Computed values

When Ge6SSeTe4 (P1) is calculated with r2SCAN, the lattice constant a is 4.086 Å, the lattice constant b is 7.021 Å and the lattice constant c is 11.72 Å. When a neutral V vacancy in ScVO4 (P2/c) (48-atom cell, from the pure elements) is calculated with HSE06, the formation energy is 16.04 eV. When a (100) film of Zn5Au2Co (approximately 8 Å thick, indexed in the ordered unit cell, with Pt on the outermost Au sites) is calculated with HSE06, the calculated band gap is 0.00 eV. When gallium replacing silicon (GaSi) (site 3 of 8) in Si8CGe7 (Pm) (sublattice concentration 1/16) is calculated with LDA (remark: doubtful: it includes the strain energy of another functional's geometry), the substitution energy is 0.45 eV. We ran r2SCAN on the (11-20) face of Hg3CdSe2Te2 (R3m) (4.5 Å thick film) and found that its calculated band gap is 1.64 eV. When the (100) face of ZnRh2Ta (I4/mmm) (10.2 Å thick film) is calculated with WC (remark: doubtful: it includes the strain energy of another functional's geometry), the surface energy is 2.58 J/m2. When VTaGe (Imma) is calculated with r²SCAN+SOC, the volume is 15.0 Å³/atom. When a neutral aluminum-on-rhodium antisite defect (AlRh) in Al3PdRh2Hf3 (P31m) (simulation box of 27 atoms) is calculated with PBEsol, the density of states within about 0.4 eV of the Fermi level is 0.431 states/eV per atom. We ran optB88-vdW on a neutral vacancy on the silicon sublattice (VSi) in CuSr2Si (R3m) (28-atom supercell, referenced to the pure elements) (remark: doubtful: it includes the strain energy of another functional's geometry) and found that its formation energy is 2.16 eV. We ran HSE06 on a neutral vacancy on the silver sublattice (VAg) in Ag2Au (I4/mmm) (supercell of 27 atoms, under gold-rich conditions) (remark: doubtful: it includes the strain energy of another functional's geometry) and found that its formation energy is 0.60 eV. When a neutral Ni vacancy (site 1 of 5) in Ni8Ge3Si (Imm2) (36-atom cell) is calculated with PBEsol, the density of states within about 0.4 eV of the Fermi level is 0.558 states/eV per atom. When AlGa7N5As3 (P3m1) is calculated with PBEsol, the density of states within about 0.4 eV of the Fermi level is 0.096 states/eV per atom. We ran M08-SO on a neutral vacancy on the titanium sublattice (VTi) (site 1 of 2) in Ti3Cu2O8 (C2/m) (simulation box of 26 atoms) (remark: not the ground state) and found that its calculated gap between filled and empty levels is 4.099 eV, its net spin moment of the cell is 0.000 μB and its largest spin moment on one atom is 0.030 μB. When the (110) face of InZnMg3 (C2/m) (8.1 Å thick film) is calculated with LDA (remark: doubtful), the density of states within about 0.2 eV of the Fermi level is 0.353 states/eV per atom. When the (10-10) surface of Zr2Co3Al (P63/mmc) (4.4 Å film) is calculated with HSE03, the density of states within about 0.2 eV of the Fermi level is 0.522 states/eV per atom, the spin polarisation near the Fermi level is 38.47 % and the largest spin moment on one atom is 2.013 μB. When Co2MgO3 (Immm) is calculated with HSE06 (remark: not the ground state; doubtful: it includes the strain energy of another functional's geometry), the formation energy is -1.93 eV/atom. When germanium replacing tellurium (GeTe) (site 5 of 5) in In7Te10 (R32) (sublattice concentration 1/20) is calculated with r2SCAN, the lattice constant c is 19.33 Å, the mean distance from the doped site to its 3 nearest neighbours is 2.635 Å and the change in volume per atom is 0.407 %. When Ga2WHf2 (P4/mbm) is calculated with rev-vdW-DF2, the density of states within about 0.4 eV of the Fermi level is 0.573 states/eV per atom. When neutral interstitial copper (Cu_i) in CuAg7 (I4/mmm) (supercell of 32 atoms, under silver-rich conditions) is calculated with PBEsol, the formation energy is 1.76 eV. We ran r²SCAN+SOC on yttrium replacing scandium (YSc) in InCuSc (P63/mmc) (sublattice concentration 1/12) (remark: doubtful: it includes the strain energy of another functional's geometry) and found that its substitution energy is -0.04 eV. We ran HSE06 on the (101) face of La2BaO2 (I4/mmm) (4.1 Å thick film) and found that its calculated smallest direct gap is 0.410 eV. When germanium replacing arsenic (GeAs) (3-fold site) in NiMoAs (P-62m) (sublattice concentration 1/9) is calculated with LDA, the density of states within about 0.4 eV of the Fermi level is 0.715 states/eV per atom. We ran rVV10 on yttrium replacing vanadium (Y_V) (5-fold site) in V2O5 (P-1) (sublattice concentration 1/8) (remark: doubtful) and found that its net spin moment of the cell is 2 μB and its largest spin moment on one atom is 1.144 μB. When AlNiCa (Pbcm) is calculated with SevenNet-l3i5 (machine-learned potential) (remark: without LO-TO splitting), the highest zone-center phonon is 339 cm-1. When lead replacing zirconium (PbZr) in Zr3O (P6322) (sublattice concentration 1/18) is calculated with PBEsol, the density of states within about 0.4 eV of the Fermi level is 0.684 states/eV per atom. We ran PBEsol on a neutral As vacancy (next to 4 Ga) in Ga7AlAs2Sb6 (Cm) (32-atom cell, from the pure elements) and found that its formation energy is 2.60 eV. We ran PBEsol on a neutral vacancy on the tellurium sublattice (VTe) (next to 4 Hg) in ZnHg2CdTe4 (R3m) (32-atom supercell, referenced to the pure elements) and found that its formation energy is 1.67 eV. We ran PBEsol on a sheet of SnZrS2Se2 (Pmn21) (2 layers thick) and found that its electron affinity is 6.14 eV. We ran MACE-MPA-0 (machine-learned potential) on Al2Ag3Cu3Ni2 (Pm) and found that its transverse speed of sound in a polycrystal is 2.174 km/s and its elastic Debye temperature is 299.7 K. We ran HSE06 on GaSiTe4 (I-4) and found that its density of states within about 0.4 eV of the Fermi level is 0.577 states/eV per atom. We ran r²SCAN+D3(BJ) on the (010) surface of YNbN2O (Pmc21) (12.3 Å film) and found that its electron affinity is 3.08 eV. We ran r2SCAN on the (101) face of PtIr8 (I4/mmm) (3.5 Å thick film) and found that its mean distance to the nearest neighbour is 2.525 Å, its distance between the film's outermost nuclei is 2.014 Å and its shortest distance between two atoms is 2.513 Å.